Calculated properties

crystal & symmetry & system & functional & remark & result \\
\hline
PbSnS2(100) surface & C2/m, No. 12 & 20.6 Å film & r2SCAN+rVV10 & - & E_vac − E_CBM 3.7 eV \\
NiAs2O6 & P-31m, No. 162 & - & DFT (PBE) & - & magnetic moment per atom 0.2 Bohr magnetons per atom \\
Be2CdZnTeSe3 & Cm & - & revPBE+D3 & - & calculated E_gap 2.0 eV \\
LaZnSbO(100) surface & P4/nmm, No. 129 & 4.2 Å film & optB88-vdW & - & ionization potential (IP) 3.6 eV \\
CoNi2 & P-3m1, No. 164 & - & vdW-DF & - & calculated E_gap 0.0 eV \\
ordered ZnS0.8Te0.2(100) surface & I-4m2, No. 119 & 7.8 Å film & r2SCAN+D3(BJ) & - & ionization potential (IP) 5.2 eV \\
CoNiTi2O6 & R3, No. 146 & - & r2SCAN meta-GGA & not the ground state & frequency of the highest optical mode at Γ in the computed cell 688.7 1/cm; max. atomic spin moment m_s 2.515 μ_B; mixing energy relative to NiTiO3 and CoTiO3 in the R-3 structure 3.098 meV/atom \\
BaTi2As2O & P4/mmm & P substituting for O, 1 in 4 & BLYP & doubtful: it includes the strain energy of another functional's geometry & substitutional energy 5.3 eV \\
BSbO4 & I-4 & (100) surface, 9.6 Å film & HSE06@PBE & - & calculated E_gap 4.5 eV \\
ilmenite zinc metastannate(0001) surface & - & 14.3 Å film & DFT (PBE) & - & ionization potential (IP) 6.9 eV \\
BiSbTe3 & R3m, No. 160 & two-dimensional (2D) nanosheet, 2 layers & PBE+D3(BJ) & doubtful & ionization potential (IP) 4.9 eV \\
tetragonal lead titanate & P4mm, No. 99 & In_{Ti} center, 1 in 6 & DFT (PBE) & doubtful: it includes the strain energy of another functional's geometry & substitutional energy 6.2 eV \\